With r2SCAN+U shifted to the HSE06 gap, we obtain for InCrUO6 (space group P-31c) a direct-transition absorption onset at α = 1 × 10⁴ cm⁻¹ of 3.23 eV, a calculated excess of the optical onset over the energy gap of 0.38 eV, a direct-transition absorption onset at α = 10 × 10⁴ cm⁻¹ of 3.39 eV, a direct contribution to the absorption coefficient at 589 nm of 0.00 per μm and a photovoltaic efficiency limit of a 0.5 μm film from direct optical transitions of 3.8 %.
With r2SCAN shifted to the HSE06 gap, we obtain for AgZrF5 (space group Immm, No. 71) a direct-transition absorption onset at α = 1 × 10⁴ cm⁻¹ of 5.40 eV, a calculated excess of the optical onset over the energy gap of 0.45 eV, a direct-transition absorption onset at α = 10 × 10⁴ cm⁻¹ of 5.65 eV, a direct contribution to the absorption coefficient at 589 nm of 0.00 per μm and a photovoltaic efficiency limit of a 0.5 μm film from direct optical transitions of 0.0 %.
Calculations on BaZn2(SeO3)2Cl2 (space group R-3m, No. 166) with r2SCAN shifted to the HSE06 gap yield a direct-transition absorption onset at α = 1 × 10⁴ cm⁻¹ of 5.81 eV, a calculated excess of the optical onset over the energy gap of 0.12 eV, a direct-transition absorption onset at α = 10 × 10⁴ cm⁻¹ of 6.26 eV, a direct contribution to the absorption coefficient at 589 nm of 0.00 per μm and a photovoltaic efficiency limit of a 0.5 μm film from direct optical transitions of 0.0 %.
With r2SCAN+rVV10 shifted to the HSE06 gap, we obtain for C8H20Cl4CuN2O4 (space group P21/c) a direct-transition absorption onset at α = 1 × 10⁴ cm⁻¹ of 3.32 eV, a calculated excess of the optical onset over the energy gap of 0.47 eV, a direct-transition absorption onset at α = 10 × 10⁴ cm⁻¹ of 3.32 eV, a direct contribution to the absorption coefficient at 589 nm of 0.00 per μm and a photovoltaic efficiency limit of a 0.5 μm film from direct optical transitions of 1.8 %.
Calculations on RbZnMoF6 (space group Imma, No. 74) with r2SCAN+U shifted to the HSE06 gap yield a direct-transition absorption onset at α = 1 × 10⁴ cm⁻¹ of 5.03 eV, a calculated excess of the optical onset over the energy gap of 1.27 eV, a direct-transition absorption onset at α = 10 × 10⁴ cm⁻¹ of 7.40 eV, a direct contribution to the absorption coefficient at 589 nm of 0.00 per μm and a photovoltaic efficiency limit of a 0.5 μm film from direct optical transitions of 0.0 %.
With r2SCAN+rVV10 shifted to the HSE06 gap, we obtain for TlTbCdCl6 (space group P-31c, No. 163) (remark: 4f levels left out) a direct-transition absorption onset at α = 1 × 10⁴ cm⁻¹ of 5.02 eV, a calculated excess of the optical onset over the energy gap of 0.37 eV, a direct-transition absorption onset at α = 10 × 10⁴ cm⁻¹ of 5.68 eV, a direct contribution to the absorption coefficient at 589 nm of 0.00 per μm and a photovoltaic efficiency limit of a 0.5 μm film from direct optical transitions of 0.0 %.
Calculations on Fr2AuBr (space group R-3m, No. 166) with r2SCAN+rVV10 shifted to the HSE06 gap yield a direct-transition absorption onset at α = 1 × 10⁴ cm⁻¹ of 3.54 eV, a calculated excess of the optical onset over the energy gap of 0.47 eV, a direct-transition absorption onset at α = 10 × 10⁴ cm⁻¹ of 3.72 eV, a direct contribution to the absorption coefficient at 589 nm of 0.00 per μm and a photovoltaic efficiency limit of a 0.5 μm film from direct optical transitions of 1.0 %.
With r2SCAN+rVV10 shifted to the HSE06 gap, we obtain for BaSr2SnCl8 (space group Pmmm, No. 47) a direct-transition absorption onset at α = 1 × 10⁴ cm⁻¹ of 4.76 eV, a calculated excess of the optical onset over the energy gap of 0.11 eV, a direct-transition absorption onset at α = 10 × 10⁴ cm⁻¹ of 5.25 eV, a direct contribution to the absorption coefficient at 589 nm of 0.00 per μm and a photovoltaic efficiency limit of a 0.5 μm film from direct optical transitions of 0.0 %.
With r2SCAN+rVV10 shifted to the HSE06 gap, we obtain for SnHPO4 (space group P21/c) a direct-transition absorption onset at α = 1 × 10⁴ cm⁻¹ of 5.06 eV, a calculated excess of the optical onset over the energy gap of 0.61 eV, a direct-transition absorption onset at α = 10 × 10⁴ cm⁻¹ of 5.56 eV, a direct contribution to the absorption coefficient at 589 nm of 0.00 per μm and a photovoltaic efficiency limit of a 0.5 μm film from direct optical transitions of 0.0 %.
With r2SCAN+rVV10 shifted to the HSE06 gap, we obtain for Cs2RaBr4 (space group I-42d) a direct-transition absorption onset at α = 1 × 10⁴ cm⁻¹ of 5.41 eV, a calculated excess of the optical onset over the energy gap of 0.10 eV, a direct-transition absorption onset at α = 10 × 10⁴ cm⁻¹ of 6.26 eV, a direct contribution to the absorption coefficient at 589 nm of 0.00 per μm and a photovoltaic efficiency limit of a 0.5 μm film from direct optical transitions of 0.0 %.
With r2SCAN shifted to the HSE06 gap, we obtain for monoclinic Sc2O3 a direct-transition absorption onset at α = 1 × 10⁴ cm⁻¹ of 5.53 eV, a calculated excess of the optical onset over the energy gap of 0.30 eV, a direct-transition absorption onset at α = 10 × 10⁴ cm⁻¹ of 5.99 eV, a direct contribution to the absorption coefficient at 589 nm of 0.00 per μm and a photovoltaic efficiency limit of a 0.5 μm film from direct optical transitions of 0.0 %.
With r2SCAN shifted to the HSE06 gap, we obtain for La3Mg2TaO9 (space group P2_1/c, No. 14) a direct-transition absorption onset at α = 1 × 10⁴ cm⁻¹ of 5.60 eV, a calculated excess of the optical onset over the energy gap of 0.30 eV, a direct-transition absorption onset at α = 10 × 10⁴ cm⁻¹ of 5.95 eV, a direct contribution to the absorption coefficient at 589 nm of 0.00 per μm and a photovoltaic efficiency limit of a 0.5 μm film from direct optical transitions of 0.0 %.
With r2SCAN shifted to the HSE06 gap, we obtain for BaTi2F11 (space group Ima2, No. 46) a direct-transition absorption onset at α = 1 × 10⁴ cm⁻¹ of 3.63 eV, a calculated excess of the optical onset over the energy gap of 0.51 eV, a direct-transition absorption onset at α = 10 × 10⁴ cm⁻¹ of 3.97 eV, a direct contribution to the absorption coefficient at 589 nm of 0.00 per μm and a photovoltaic efficiency limit of a 0.5 μm film from direct optical transitions of 1.3 %.
With r2SCAN shifted to the HSE06 gap, we obtain for AgRhF4 (space group Cmmm, No. 65) a direct-transition absorption onset at α = 1 × 10⁴ cm⁻¹ of 3.00 eV, a calculated excess of the optical onset over the energy gap of 0.24 eV, a direct-transition absorption onset at α = 10 × 10⁴ cm⁻¹ of 3.53 eV, a direct contribution to the absorption coefficient at 589 nm of 0.00 per μm and a photovoltaic efficiency limit of a 0.5 μm film from direct optical transitions of 4.5 %.
Calculations on SrPbCdO2Br2 (space group Cm, No. 8) with r2SCAN shifted to the HSE06 gap yield a direct-transition absorption onset at α = 1 × 10⁴ cm⁻¹ of 3.88 eV, a calculated excess of the optical onset over the energy gap of 0.03 eV, a direct-transition absorption onset at α = 10 × 10⁴ cm⁻¹ of 4.52 eV, a direct contribution to the absorption coefficient at 589 nm of 0.00 per μm and a photovoltaic efficiency limit of a 0.5 μm film from direct optical transitions of 0.1 %.
Calculations on C12H11N3OS (space group P-1, No. 2) with r2SCAN+rVV10 shifted to the HSE06 gap yield a direct-transition absorption onset at α = 1 × 10⁴ cm⁻¹ of 3.25 eV, a calculated excess of the optical onset over the energy gap of 0.05 eV, a direct-transition absorption onset at α = 10 × 10⁴ cm⁻¹ of 3.32 eV, a direct contribution to the absorption coefficient at 589 nm of 0.00 per μm and a photovoltaic efficiency limit of a 0.5 μm film from direct optical transitions of 2.6 %.
With r2SCAN shifted to the HSE06 gap, we obtain for YRhTeO6 (space group P-31c) a direct-transition absorption onset at α = 1 × 10⁴ cm⁻¹ of 4.23 eV, a calculated excess of the optical onset over the energy gap of 0.15 eV, a direct-transition absorption onset at α = 10 × 10⁴ cm⁻¹ of 4.47 eV, a direct contribution to the absorption coefficient at 589 nm of 0.00 per μm and a photovoltaic efficiency limit of a 0.5 μm film from direct optical transitions of 0.0 %.
With r2SCAN+U shifted to the HSE06 gap, we obtain for NiScF5 (space group C2/c, No. 15) a direct-transition absorption onset at α = 1 × 10⁴ cm⁻¹ of 6.72 eV, a calculated excess of the optical onset over the energy gap of 0.41 eV, a direct-transition absorption onset at α = 10 × 10⁴ cm⁻¹ of 7.17 eV, a direct contribution to the absorption coefficient at 589 nm of 0.00 per μm and a photovoltaic efficiency limit of a 0.5 μm film from direct optical transitions of 0.0 %.
Calculations on ordered LiGa0.5Al0.5Se2 (space group I-4, No. 82) with r2SCAN shifted to the HSE06 gap yield a direct-transition absorption onset at α = 1 × 10⁴ cm⁻¹ of 3.69 eV, a calculated excess of the optical onset over the energy gap of 0.09 eV, a direct-transition absorption onset at α = 10 × 10⁴ cm⁻¹ of 4.08 eV, a direct contribution to the absorption coefficient at 589 nm of 0.00 per μm and a photovoltaic efficiency limit of a 0.5 μm film from direct optical transitions of 0.6 %.
Calculations on Cs2As2OF10 (space group P21/m) with r2SCAN shifted to the HSE06 gap yield a direct-transition absorption onset at α = 1 × 10⁴ cm⁻¹ of 7.12 eV, a calculated excess of the optical onset over the energy gap of 0.34 eV, a direct-transition absorption onset at α = 10 × 10⁴ cm⁻¹ of 8.43 eV, a direct contribution to the absorption coefficient at 589 nm of 0.00 per μm and a photovoltaic efficiency limit of a 0.5 μm film from direct optical transitions of 0.0 %.
Calculations on CsNp(AsO4)2 (space group P-3) with r2SCAN shifted to the HSE06 gap yield a direct-transition absorption onset at α = 1 × 10⁴ cm⁻¹ of 3.26 eV, a calculated excess of the optical onset over the energy gap of 0.03 eV, a direct-transition absorption onset at α = 10 × 10⁴ cm⁻¹ of 4.49 eV, a direct contribution to the absorption coefficient at 589 nm of 0.00 per μm and a photovoltaic efficiency limit of a 0.5 μm film from direct optical transitions of 1.3 %.
With r2SCAN+rVV10 shifted to the HSE06 gap, we obtain for C11H14N4O2 (space group P1, No. 1) a direct-transition absorption onset at α = 1 × 10⁴ cm⁻¹ of 5.84 eV, a calculated excess of the optical onset over the energy gap of 0.08 eV, a direct-transition absorption onset at α = 10 × 10⁴ cm⁻¹ of 6.13 eV, a direct contribution to the absorption coefficient at 589 nm of 0.00 per μm and a photovoltaic efficiency limit of a 0.5 μm film from direct optical transitions of 0.0 %.
Calculations on Ba3SrU2O9 (space group C2, No. 5) with r2SCAN+U shifted to the HSE06 gap yield a direct-transition absorption onset at α = 1 × 10⁴ cm⁻¹ of 5.19 eV, a calculated excess of the optical onset over the energy gap of 1.32 eV, a direct-transition absorption onset at α = 10 × 10⁴ cm⁻¹ of 5.47 eV, a direct contribution to the absorption coefficient at 589 nm of 0.00 per μm and a photovoltaic efficiency limit of a 0.5 μm film from direct optical transitions of 0.0 %.
Calculations on K3LaTe2O9 (space group P6_3/mmc, No. 194) with r2SCAN shifted to the HSE06 gap yield a direct-transition absorption onset at α = 1 × 10⁴ cm⁻¹ of 5.72 eV, a calculated excess of the optical onset over the energy gap of 0.97 eV, a direct-transition absorption onset at α = 10 × 10⁴ cm⁻¹ of 6.08 eV, a direct contribution to the absorption coefficient at 589 nm of 0.00 per μm and a photovoltaic efficiency limit of a 0.5 μm film from direct optical transitions of 0.0 %.
With r2SCAN+U shifted to the HSE06 gap, we obtain for CoTi2O5 (space group C2/c, No. 15) a direct-transition absorption onset at α = 1 × 10⁴ cm⁻¹ of 3.39 eV, a calculated excess of the optical onset over the energy gap of 0.28 eV, a direct-transition absorption onset at α = 10 × 10⁴ cm⁻¹ of 3.81 eV, a direct contribution to the absorption coefficient at 589 nm of 0.00 per μm and a photovoltaic efficiency limit of a 0.5 μm film from direct optical transitions of 1.7 %.
Calculations on FrBaSbS4 (space group P2_1/m, No. 11) with r2SCAN+rVV10 shifted to the HSE06 gap yield a direct-transition absorption onset at α = 1 × 10⁴ cm⁻¹ of 3.14 eV, a calculated excess of the optical onset over the energy gap of 0.04 eV, a direct-transition absorption onset at α = 10 × 10⁴ cm⁻¹ of 3.63 eV, a direct contribution to the absorption coefficient at 589 nm of 0.00 per μm and a photovoltaic efficiency limit of a 0.5 μm film from direct optical transitions of 3.1 %.
Calculations on orthorhombic CrVO4 (space group Cmcm, No. 63) with r2SCAN+U shifted to the HSE06 gap yield a direct-transition absorption onset at α = 1 × 10⁴ cm⁻¹ of 4.06 eV, a calculated excess of the optical onset over the energy gap of 0.29 eV, a direct-transition absorption onset at α = 10 × 10⁴ cm⁻¹ of 4.12 eV, a direct contribution to the absorption coefficient at 589 nm of 0.00 per μm and a photovoltaic efficiency limit of a 0.5 μm film from direct optical transitions of 0.0 %.
Calculations on ordered Sr0.25Ca0.75Se (space group Cmmm, No. 65) with r2SCAN+rVV10 shifted to the HSE06 gap yield a direct-transition absorption onset at α = 1 × 10⁴ cm⁻¹ of 3.79 eV, a calculated excess of the optical onset over the energy gap of 0.82 eV, a direct-transition absorption onset at α = 10 × 10⁴ cm⁻¹ of 3.93 eV, a direct contribution to the absorption coefficient at 589 nm of 0.00 per μm and a photovoltaic efficiency limit of a 0.5 μm film from direct optical transitions of 0.3 %.
Calculations on BiMoO4Br (space group C2/m, No. 12) with r2SCAN shifted to the HSE06 gap yield a direct-transition absorption onset at α = 1 × 10⁴ cm⁻¹ of 3.96 eV, a calculated excess of the optical onset over the energy gap of 0.29 eV, a direct-transition absorption onset at α = 10 × 10⁴ cm⁻¹ of 4.35 eV, a direct contribution to the absorption coefficient at 589 nm of 0.00 per μm and a photovoltaic efficiency limit of a 0.5 μm film from direct optical transitions of 0.2 %.
With r2SCAN+rVV10 shifted to the HSE06 gap, we obtain for C9H9ClO (space group Fdd2, No. 43) a direct-transition absorption onset at α = 1 × 10⁴ cm⁻¹ of 4.33 eV, a calculated excess of the optical onset over the energy gap of 0.19 eV, a direct-transition absorption onset at α = 10 × 10⁴ cm⁻¹ of 4.41 eV, a direct contribution to the absorption coefficient at 589 nm of 0.00 per μm and a photovoltaic efficiency limit of a 0.5 μm film from direct optical transitions of 0.0 %.
Calculations on EuCl2·2H2O (space group C2/c, No. 15) with r2SCAN+rVV10 shifted to the HSE06 gap yield a direct-transition absorption onset at α = 1 × 10⁴ cm⁻¹ of 4.20 eV, a calculated excess of the optical onset over the energy gap of 0.71 eV, a direct-transition absorption onset at α = 10 × 10⁴ cm⁻¹ of 4.42 eV, a direct contribution to the absorption coefficient at 589 nm of 0.00 per μm and a photovoltaic efficiency limit of a 0.5 μm film from direct optical transitions of 0.1 %.
Calculations on AlAsO4 (space group C222_1, No. 20) with r2SCAN shifted to the HSE06 gap yield a direct-transition absorption onset at α = 1 × 10⁴ cm⁻¹ of 7.18 eV, a calculated excess of the optical onset over the energy gap of 0.95 eV, a direct-transition absorption onset at α = 10 × 10⁴ cm⁻¹ of 7.49 eV, a direct contribution to the absorption coefficient at 589 nm of 0.00 per μm and a photovoltaic efficiency limit of a 0.5 μm film from direct optical transitions of 0.0 %.